DFT results

surface reaction Al(CH3CH(CH2)CH3)2(ads) + RhCl3(ads) → Al(CH3CH(CH2)CH3)2Cl(ads) + RhCl2(ads) on Al/Rh-terminated RhAl(110) | r2SCAN+rVV10//rev-vdW-DF2 (remark: this method puts whole depositions too far uphill; an adsorbate has partly split) | reaction energy with each species adsorbed separately: -0.84 eV
bare Ru(0001), reaction Ru(tmm)(CO)3 → C7H5O3Ru* + H* (by C-H scission; Ru(tmm)(CO)3 = tricarbonyl(trimethylenemethane)ruthenium) at a full inhibitor layer of butanethiol (bound by BuSH → C4H9S* + ½ H2; 5.7 per nm²), less one molecule per cell,, 1.57 nm² cell | optB88-vdW//r2SCAN+rVV10 (remark: not checked against measurements) | ΔE, separated reactants → adsorbed products: -0.02 eV
fluorinated β-Ga2O3 (010) surface with an F coverage of 11.6 nm⁻², ligand transfer F* + Al(CH3)3 → CH3* + AlF(CH3)2, which hands CH3 to a top Ga atom (originally bonded to 3 F and 2 O; already with 2 CH3 in place of as many F; already 2.8 Å from its original site), 1.37 nm² cell | HSE06-D3(BJ)//r2SCAN+rVV10 (remark: not checked against measurements; a surface atom is also pulled from its site; other bonds change too; the surface is metastable, as it has a lower form) | energy of reaction between the separated reactants and the separated products: -0.18 eV | desorption energy of the product molecule: 1.15 eV
otherwise clean Si(001)-2×1, reaction I* + H* → HI(g) (recombinative desorption) at the two atoms of one dimer (Si-I and Si-H), 2.36 nm² cell | HSE06-D3(BJ)//r2SCAN+rVV10 (remark: not checked against measurements) | reaction energy to the separated products: 3.09 eV
reaction Al(CH3CH(CH2)CH3)2(EtCp)* → Al(CH3CH(CH2)CH3)2* + (EtCp)* on Al-terminated RuAl(100) | RPBE//rev-vdW-DF2 (remark: this method puts whole depositions too far uphill) | reaction energy with each species adsorbed separately: -0.21 eV
reaction Ti(CH3NCH2)* → Ti* + CH3NCH2* on Si-terminated TiSi(210) (axes b < c < a) | rev-vdW-DF2 (remark: this method puts whole depositions too far uphill) | reaction energy with each species adsorbed separately: 0.77 eV
CH3N* dissociation to CH3* + N* over Si-terminated HfSi(210) (lattice constants b < c < a) | r2SCAN+rVV10//rev-vdW-DF2 (remark: not checked against measurements) | reaction energy with each species adsorbed separately: 0.21 eV
α-cristobalite SiO2(101) with 4.9 Q3 silanols (single Si-OH) per nm², reaction O-Hf(NEt2)3* + H2O + H2O → O-Hf(NEt2)2(OH)* + HNEt2 + H2O (co-reactant's ligand exchange; following O-H* + Hf(NEt2)4 → O-Hf(NEt2)3* + HNEt2; the grafted Hf is bonded to one O and one OH of the surface), 1.63 nm² cell | rev-vdW-DF2//r2SCAN+rVV10 (remark: not checked against measurements; other bonds change too) | E(separated products) − E(separated reactants): -1.24 eV | pre-desorption reaction energy, from separated reactants to adsorbed products: -1.98 eV | total desorption energy for the two gaseous byproducts: 0.74 eV
H-covered Ge(001)-2×1, strained by −1.5% in its plane, reaction H* + H* → H2(g) (recombinative desorption) with one atom from each of two neighbouring top atoms that aren't dimerised (GeH-H and GeH-H), 2.48 nm² cell | HSE06-D3(BJ)//r2SCAN+rVV10 with a ωB97M-V cluster correction (remark: not checked against measurements) | reaction energy to the separated products: 0.04 eV | ΔE_rxn (adsorbed products, before desorption): 0.03 eV | desorption energy E_des (gaseous product): 0.01 eV
O atom transfer from adsorbed CFCCHC(CF2)O to the Al-terminated θ-CuAl2(001) surface, leaving CF2CCHCCF* | rev-vdW-DF2 (remark: not checked against measurements) | reaction energy with each species adsorbed separately: -1.12 eV
the reaction CH2NH2* → CH2* + NH2* on Ir(111) | RPBE//rev-vdW-DF2 (remark: not checked against measurements) | reaction energy with each species adsorbed separately: 0.38 eV
fluorine transfer from adsorbed Al(N(CH3)2)F to the Al/Co-terminated CoAl(110) surface leaving adsorbed Al(N(CH3)2) | optB88-vdW//rev-vdW-DF2 (remark: this method puts whole depositions too far uphill) | reaction energy with each species adsorbed separately: 0.88 eV
the reaction CH3NH* → CH3* + NH* on Si-terminated NbSi2(10-12) | r2SCAN+rVV10//rev-vdW-DF2 (remark: not checked against measurements; the surface itself rearranges) | reaction energy with each species adsorbed separately: -0.77 eV
*AlH3 → *AlH2 + *H on the Al/Ir-terminated IrAl(110) facet | rev-vdW-DF2 (remark: this method puts whole depositions too far uphill; a bond is so stretched that an adsorbate may be little more than its pieces) | reaction energy with each species adsorbed separately: -0.21 eV
the reaction SiHF2* → SiHF* + F* on Si-terminated Mo3Si(110) | rev-vdW-DF2 (remark: not checked against measurements) | reaction energy with each species adsorbed separately: 0.25 eV
a-SiCN:H with 39 at.% H (modeled as Si36N22C28H54), reaction Si-C + NH3 → Si-NH2 + H-C of one molecule with one Si-C bond, lowest found in a search over such bonds | r2SCAN on r2SCAN+rVV10 geometries (remark: the same calculation in r2SCAN+rVV10 missed its lab check on reaction energies; the glass is a bond-switching model) | ΔE_r with respect to the isolated gas molecule and the empty glass host (exothermic if < 0): -1.38 eV
a-Si3N4 surface bearing 4.3 NH2 groups and 4.3 NH groups per nm², reaction N-H* + Hf(MeCp)2Me(OMe) → N-Hf(MeCp)2(OMe)* + CH4 (Hf(MeCp)2Me(OMe) = methoxo(methyl)bis(methylcyclopentadienyl)hafnium) at a full inhibitor layer of acetylacetone (enol) (bound by Hacac + NH2* → C5H7O2* + NH3; 3.4 per nm²), less one molecule per cell,, 1.16 nm² cell | ωB97M-V//r2SCAN+rVV10 (remark: not checked against measurements; its edge-sharing tetrahedra may be unusually reactive; one patch of a glass that a learned potential made; the separated products may be too high; the slab has a lower form) | E(separated products) − E(separated reactants): -0.28 eV
H-covered Si(001)-2×1, with its top two layers of Ge, reaction H* + H* → H2(g) (recombinative desorption) at the two atoms of one dimer (Ge-H and Ge-H), 2.36 nm² cell | RPBE//r2SCAN+rVV10 (remark: not checked against measurements; other bonds change too; the surface rearranged as it relaxed) | reaction energy to the separated products: 0.87 eV | ΔE_rxn (adsorbed products, before desorption): 0.89 eV | desorption energy E_des (gaseous product): -0.02 eV
dissociation of adsorbed Zn(N(CH3)2) into Zn* and N(CH3)2* on Mo(110) | rev-vdW-DF2 (remark: this method puts whole depositions too far uphill) | reaction energy with each species adsorbed separately: -0.55 eV
the reaction Mo(OH)* → MoO* + H* on Si-terminated tetragonal MoSi2(112) | RPBE//rev-vdW-DF2 (remark: this method puts whole depositions too far uphill) | reaction energy with each species adsorbed separately: -0.23 eV
amorphous Zr2Al2O7, reaction Al-O + HF → Al-F + H-O of one molecule with one Al-O bond, at one 1.76 Å bond picked for a low product, with the attacked Al bonded to 4 O, and the leaving O to 3 Al at angles of 116° and 141° to the bond | rev-vdW-DF2 on r2SCAN+rVV10 geometries (remark: the same calculation in r2SCAN+rVV10 missed its lab check on reaction energies; a learned potential made the glass; other bonds change too; the search is unsure in glasses with a metal; the molecule splits at another bond first; the attacked bond doesn't fully break) | ΔE_r with respect to the isolated gas molecule and the empty glass host (exothermic if < 0): -1.05 eV
H2* + Cl* → HCl* + H* step on the Si-terminated (10-12) facet of TaSi2 | r2SCAN+rVV10//rev-vdW-DF2 (remark: not checked against measurements) | reaction energy with each species adsorbed separately: 0.80 eV
porous carbon-doped oxide (SiCOH) with a methyl-to-silicon ratio of 2:3 (Si27C18O45H54 supercell), reaction Si-CH3 + H2 → Si-H + CH4 of one molecule with one Si-CH3 bond, at one 1.84 Å bond picked for a low transition state, with the attacked Si bonded to 3 O and 1 C, and the leaving C to 3 H and 1 Si at angles of 110°, 111° and 111° to the bond | rev-vdW-DF2 on r2SCAN+rVV10 geometries (remark: the same calculation in r2SCAN+rVV10 missed its lab check on reaction energies; the glass is a bond-switching model) | E_products − E_reactants (free molecule and empty glass as reactants, byproduct removed to the gas phase): -0.07 eV
clean (001) surface of C54-TiSi2, reaction HfCp2Me2 → Hf(C5H5)2Me* + Me* (with further changes of bonds; HfCp2Me2 = bis(cyclopentadienyl)dimethylhafnium), 1.57 nm² cell | RPBE//r2SCAN+rVV10 (remark: not checked against measurements; other bonds change too; the slab has a lower form) | ΔE, separated reactants → adsorbed products: 0.73 eV